rev-vdW-DF2 run on [CH3][N]1[Si]2[N]([CH3])[C]12[CH3] adsorbed on Ir(111) finished: shortest bond from adsorbate Si to surface Ir = 2.33 Å, longest C-N bond length within the adsorbate = 1.44 Å, longest N-Si bond length within the adsorbate = 1.88 Å, Si-C bond length within the adsorbate = 2.32 Å, C-C bond length within the adsorbate = 1.49 Å